When TiWCoCu [Pm] is calculated with SevenNet-0 (machine-learned potential) (remark: doubtful: it relaxed to a cell whose proportions differ from the given one's by over 8%; without LO-TO splitting), the highest zone-center phonon is 302 cm-1. We ran DFT (r2SCAN) on Ta2Cr3C2N3 [P3m1] (-0.75% biaxial strain in the (0001) plane) and found that its calculated band gap is 0.00 eV.